DFT results

| Compound | Space group | Case | Functional | Remark | Theoretical band gap [eV] | experiment |
|---|---|---|---|---|---|---|
| AcCN2F | P21/m | (010) surface, 12.3 Å film | HSE06 hybrid DFT | - | 4.32 | - |
| Zr$_3$TiN$_4$H$_4$ | #107 | - | r2SCAN meta-GGA | - | 0.00 | - |
| (110) Hf$_5$Zn$_3$ surface | #123 | 9.0 Å thick film | DFT (PBEsol) | - | 0.00 | - |
| LuInO$_3$ | #62 | - | HISS+SOC | - | 5.02 | - |
| Ca$_2$LaSbO$_6$ | #14 | - | r2SCAN meta-GGA | - | 4.29 | - |
| Cd4O2SeS | I-4 | - | AM05 | doubtful: the gap is so narrow that the bands may be crossed or inverted | 0.03 | - |
| (110) Ti$_2$Rh surface | #139 | 6.4 Å thick film | HSE06 hybrid DFT | - | 0.00 | bulk Ti2Rh (phase not stated): band gap = 0 eV (a metal, no gap) |
| LiBaGaP2 | C2/m | (110) surface, 7.6 Å film | DFT (PBEsol) | - | 0.87 | - |
| CaLaSi2 | Cmcm | (001) surface, 9.8 Å film | GAM | - | 0.00 | - |
| (100) TiAl$_5$ surface | #65 | 7.9 Å thick film | HSE06 hybrid DFT | - | 0.00 | - |
| (100) MgZr$_2$Sn surface | #139 | 8.6 Å thick film | r2SCAN+D3(BJ)-ATM+SOC | - | 0.00 | - |
| In$_3$GaAl$_2$As$_2$P$_4$ | #8 | - | evGW0@r2SCAN | - | 2.10 | - |
| Sr$_2$Ni$_6$Sn | #12 | - | HSE06 hybrid DFT | - | 0.00 | - |
| (11-20) Ca$_2$NBr surface | #166 | 3.7 Å thick film | HSE06@PBE | - | 1.97 | - |
| BaPtTe | P63/mmc | (11-20) surface, 9.2 Å film | HSE12 | - | 0.49 | - |
| PoHgSe$_2$ | #12 | - | revTPSS | - | 0.42 | - |